Simulation summary

| Compound | Space group | Theory | Remark | Result |
|---|---|---|---|---|
| monoclinic SrCo₂NiF₈ | P2/m | PBEsol | not the ground state | arithmetic mean of the Voigt and Reuss shear moduli 26.97 GPa; polycrystalline Young's modulus (Hill) 71.34 GPa; largest atomic spin magnetic moment 2.635 Bohr magnetons; Voigt-Reuss-Hill Poisson ratio ν_VRH 0.322; aggregate compressional wave velocity V_P 4.800 km/s; transverse wave speed c_T in a polycrystalline solid 2.458 km/s |
| InGa2AlAs4 | P-42m | HSE06 | doubtful: the result may have an error that comes from the set-up or the analysis | arithmetic mean of the Voigt and Reuss shear moduli 41.54 GPa; polycrystalline Young's modulus (Hill) 105.4 GPa; elastic tensor component C11 113.0 GPa; elastic tensor component C12 56.19 GPa; elastic tensor component C13 57.07 GPa; elastic tensor component C33 116.5 GPa |